First-principles data

Task: estimate the r2SCAN molecular dynamics result for the recoil ejection of OH from the surface of chlorinated α-Al2O3(0001), with 5.1 terminal Cl and 5.1 bridging OH per nm² (1.37 nm² cell, 0 K, one simulation of a 10.66 eV kick along the outward normal to the whole OH unit, which is anchored by 3 O-Al bonds and whose O sits 2.63 Å below the top atom).
Answer: Δz of OH at 63.67 fs 3.53 angstrom, Δz of OH at 78.91 fs 4.03 angstrom and Δz of OH at 94.5 fs 4.52 angstrom